First-principles data

r²SCAN+rVV10 run on pristine (100) surface of TiN, MoCl5 adsorbed on a full inhibitor layer of benzoic acid (bound by PhCOOH → C7H5O2* + ½ H2; 5.6 per nm²), less one molecule per cell,, 1.78 nm² supercell (remark: the adsorbed precursor is ionized, so this holds only at about one per cell) finished: shortest distance from the molecule's Cl to an inhibitor's H = 2.70 Å, height of the precursor's Mo above the undisturbed layer's top heavy atom = 3.2 Å, net Bader charge of the adsorbed molecule = -0.83 e
rev-vdW-DF2//r²SCAN+rVV10 run on pristine W(110), reaction [C4H9S]* + HfCp(OMe)3 → OMe* + [C4H9S]Hf(C5H5)(OMe)2 (HfCp(OMe)3 = (cyclopentadienyl)trimethoxohafnium) at a full inhibitor layer of butanethiol (bound by BuSH → C4H9S* + ½ H2; 6.1 per nm²), 1.48 nm² supercell (remark: not checked against measurements; an inhibitor lifts off the surface, over an unknown barrier; from a constrained structure, not a true saddle) finished: transition-state energy (relative to the separated reactants) = 6.76 eV, activation barrier (from the adsorbed state) = 7.14 eV
r²SCAN+rVV10 run on pristine Mo(110), reaction Ru(cymene)(chd) → Ru(chd)* + cymene* (Ru(cymene)(chd) = (1,3-cyclohexadiene)(p-cymene)ruthenium), 1.12 nm² supercell (remark: crowded by its periodic images) finished: Ru-C distance at the transition state (a bond that the reaction breaks, shortest of 6) = 2.72 Å, Ru-C distance at the transition state (a bond that the reaction breaks, longest of 6) = 4.44 Å, lower bound on the transition state's imaginary frequency = 69 cm-1
transition-state theory on HSE06-D3(BJ)//r²SCAN+rVV10 run on a-HfO₂ slab with 6.7 surface OH per nm², reaction [C2H3O2]* + Hf(NO3)4 → NO3* + [C2H3O2]Hf(NO3)3* at a full inhibitor layer of acetic acid (bound by AcOH + OH* → C2H3O2* + H2O; 6.7 per nm²), less one molecule per cell,, lateral cell area 1.19 nm², under 10 Pa of gas (remark: not checked against measurements; from a constrained structure, not a true saddle; one patch of a glass that a learned potential made; the product can fall back, so it assumes a further step that takes 1 s; with estimated vibrations) finished: log10 of the net rate per site in s⁻¹, ignoring competing reactions (150 °C) = -12.7, log10 of the net rate per site in s⁻¹, ignoring competing reactions (250 °C) = -12.8, log10 of the net rate per site in s⁻¹, ignoring competing reactions (350 °C) = -13.3
rev-vdW-DF2//r²SCAN+rVV10 run on dried a-SiO₂ with strained, exposed Si sites and 1.4 free OH/nm², methoxo(methyl)bis(methylcyclopentadienyl)hafnium adsorbed, 1.45 nm² supercell (remark: not checked against measurements; one patch of a glass that a learned potential made; the slab has a lower form) finished: molecular adsorption energy (negative if bound) = -1.83 eV
transition-state theory on optB88-vdW//r²SCAN+rVV10 run on pristine Cu(111), reaction [C5HF6O2]* + Ru(tmm)(CO)3 → [C5HF6O2]Ru(tmm)(CO)2* + CO (Ru(tmm)(CO)3 = tricarbonyl(trimethylenemethane)ruthenium) at a full inhibitor layer of hexafluoroacetylacetone (enol) (bound by Hhfac → C5HO2F6* + ½ H2; 2.7 per nm²), lateral cell area 1.48 nm², under 10 Pa of gas (remark: not checked against measurements; an unconfirmed saddle; with estimated vibrations) finished: log10 of the rate constant of the reaction from the adsorbed state in s⁻¹ (250 °C) = -8.9, log10 of the reaction probability per collision (250 °C) = -22.5
transition-state theory on r²SCAN+rVV10 run on bare Ru(0001), bis(cyclopentadienyl)ruthenium adsorbed on a full inhibitor layer of ethanol (bound by EtOH → C2H5O* + ½ H2; 5.7 per nm²), 1.57 nm² cell (remark: not checked against measurements; with estimated vibrations) finished: Arrhenius activation energy of molecular desorption (250 °C) = 0.42 eV, log10 of the prefactor of molecular desorption in s⁻¹ (250 °C) = 16.3, log10 of the rate constant of molecular desorption in s⁻¹ (150 °C) = 11.2, log10 of the rate constant of molecular desorption in s⁻¹ (250 °C) = 12.2, log10 of the rate constant of molecular desorption in s⁻¹ (350 °C) = 12.9
optB88-vdW//r²SCAN+rVV10 run on a-Al₂O₃ slab with 7.2 surface OH per nm², reaction O-H* + MoO2(acac)2 → O-MoO2(acac)* + Hacac (MoO2(acac)2 = bis(acetylacetonato)dioxomolybdenum) at a full inhibitor layer of bis(dimethylamino)dimethylsilane (bound by SiMe2(NMe2)2 + H* → SiC4H12N* + C2H7N; 1.8 per nm²), 1.11 nm² supercell (remark: not checked against measurements; one patch of a glass that a learned potential made; the slab has a lower form) finished: reaction energy (from the separated reactants to the adsorbed products) = -1.46 eV, reaction energy (from the separated reactants to the separated products) = -0.66 eV
transition-state theory on r²SCAN+rVV10 run on pristine cubic TaN(100), distorted, pentakis(dimethylamido)tantalum adsorbed, 1.54 nm² supercell (remark: not checked against measurements; the adsorbed molecule has a nearly broken bond; the ideal slab's distortion is peculiar to this cell) finished: Arrhenius activation energy of molecular desorption (250 °C) = 2.79 eV, log10 of the prefactor of molecular desorption in s⁻¹ (250 °C) = 22.3, log10 of the rate constant of molecular desorption in s⁻¹ (150 °C) = -10.9, log10 of the rate constant of molecular desorption in s⁻¹ (250 °C) = -4.6, log10 of the rate constant of molecular desorption in s⁻¹ (350 °C) = -0.3, log10 of the rate constant of molecular desorption in s⁻¹ (450 °C) = 2.8